Computed values

crystal; space group; functional; result
monoclinic Fe2VSe4 (iron vanadium selenide); C2/m, #12; r²SCAN+rVV10; "nearest-neighbour Fe–Se distance 2.45 angstrom; nearest-neighbour V–Se distance 2.57 angstrom"
hexagonal Nd3CoGaS7 (neodymium cobalt gallium sulfide); P63, #173; r2SCAN meta-GGA; "nearest-neighbour Ga–S distance 2.24 angstrom; nearest-neighbour Co–S distance 2.46 angstrom; nearest-neighbour Nd–S distance 2.85 angstrom"
tetragonal RbNaS (rubidium sodium sulfide); P4/nmm, #129; r²SCAN+rVV10; "nearest-neighbour Na–S distance 2.80 angstrom; nearest-neighbour Rb–S distance 3.33 angstrom"
BiSnSbO6; P-31c; r2SCAN meta-GGA; "nearest-neighbour Sb–O distance 1.99 angstrom; nearest-neighbour Sn–O distance 2.07 angstrom; nearest-neighbour Bi–O distance 2.40 angstrom"
hexagonal magnesium imide; P6/m, #175; r2SCAN meta-GGA; "nearest-neighbour N–H distance 1.02 angstrom; nearest-neighbour Mg–N distance 2.08 angstrom"
NiV2Te2O10; P-1; r²SCAN+U; "nearest-neighbour V–O distance 1.65 angstrom; nearest-neighbour Te–O distance 1.90 angstrom; nearest-neighbour Ni–O distance 2.03 angstrom"
ScWN3; R3c; r2SCAN meta-GGA; "nearest-neighbour W–N distance 1.87 angstrom; nearest-neighbour Sc–N distance 2.19 angstrom"
monoclinic CuMo2O8Sb; C2/c, #15; r2SCAN meta-GGA; "nearest-neighbour Mo–O distance 1.78 angstrom; nearest-neighbour Sb–O distance 2.01 angstrom; nearest-neighbour Cu–O distance 2.07 angstrom"
LuGaO3; P63cm; r2SCAN meta-GGA; "nearest-neighbour Ga–O distance 1.89 angstrom; nearest-neighbour Lu–O distance 2.22 angstrom"
La2Mo2O7; I41/a; r²SCAN+U; "nearest-neighbour Mo–O distance 2.02 angstrom; nearest-neighbour La–O distance 2.30 angstrom"
rhombohedral boron monosulfide; -; r²SCAN+rVV10; "dNN(B–B) 1.70 angstrom; nearest-neighbour B–S distance 1.95 angstrom"
NaNdS2; R-3m; r2SCAN meta-GGA; "nearest-neighbour Nd–S distance 2.85 angstrom; nearest-neighbour Na–S distance 2.96 angstrom"
Y2MoO6; I41/acd; r2SCAN meta-GGA; "nearest-neighbour Mo–O distance 1.79 angstrom; nearest-neighbour Y–O distance 2.22 angstrom"
tetragonal AgCuIn2Se4 (silver copper indium selenide); I-42m, #121; r²SCAN+rVV10; "nearest-neighbour Cu–Se distance 2.40 angstrom; nearest-neighbour In–Se distance 2.61 angstrom; nearest-neighbour Ag–Se distance 2.62 angstrom"
orthorhombic Ag3S2Se2Ta; Cmm2, #35; r²SCAN+rVV10; "nearest-neighbour Ta–S distance 2.32 angstrom; nearest-neighbour Ta–Se distance 2.48 angstrom; nearest-neighbour Ag–S distance 2.51 angstrom"
tetragonal CaMnO8Se2; I-4m2, #119; r²SCAN+U; "nearest-neighbour Se–O distance 1.64 angstrom; nearest-neighbour Mn–O distance 2.31 angstrom; nearest-neighbour Ca–O distance 2.34 angstrom"
EuPt2; Fd-3m; r2SCAN meta-GGA; "dNN(Pt–Pt) 2.74 angstrom; nearest-neighbour Eu–Pt distance 3.21 angstrom"
ilmenite silver bismuthate; -; r2SCAN meta-GGA; "nearest-neighbour Bi–O distance 2.12 angstrom; nearest-neighbour Ag–O distance 2.33 angstrom"
rhombohedral KPd2O3 (potassium palladium oxide); R-3m, #166; r2SCAN meta-GGA; "nearest-neighbour Pd–O distance 2.03 angstrom; nearest-neighbour K–O distance 2.66 angstrom"
monoclinic CoCl2·2H2O; C2/m, #12; r²SCAN+U+rVV10; "nearest-neighbour O–H distance 0.97 angstrom; nearest-neighbour Co–O distance 2.03 angstrom; nearest-neighbour H–Cl distance 2.19 angstrom"
rhombohedral Ba3V2Se8 (barium vanadium selenide); R-3m, #166; r²SCAN+rVV10; "nearest-neighbour V–Se distance 2.25 angstrom; nearest-neighbour Ba–Se distance 3.15 angstrom"
rhombohedral Na3O3SV; R3c, #161; r2SCAN meta-GGA; "nearest-neighbour V–O distance 1.69 angstrom; nearest-neighbour V–S distance 2.23 angstrom; nearest-neighbour Na–O distance 2.35 angstrom"
hexagonal C3Ca3CoN3; P63/m, #176; r2SCAN meta-GGA; "nearest-neighbour C–N distance 1.23 angstrom; nearest-neighbour Co–C distance 1.73 angstrom; nearest-neighbour Ca–N distance 2.37 angstrom"
orthorhombic HfP2S6; Fdd2, #43; r²SCAN+rVV10; "nearest-neighbour P–S distance 2.02 angstrom; nearest-neighbour Hf–S distance 2.54 angstrom"